Simulation summary

Q: What does HSE06 give for substitutional gallium on the germanium site paired with substitutional gallium on the germanium site in rutile germanium(IV) oxide (space group P4_2/mnm) (remark: shallow levels aren't counted)?
A: The highest stable charge is 0 e and the lowest stable charge is -2 e.

Task: estimate the r2SCAN with HSE06 band edges result for interstitial Li in Ti(SeO3)2 (space group P21/c) (remark: further charges may be stable).
Answer: unpaired electrons (charge +1) 0.00 and unpaired electrons (charge 0) 1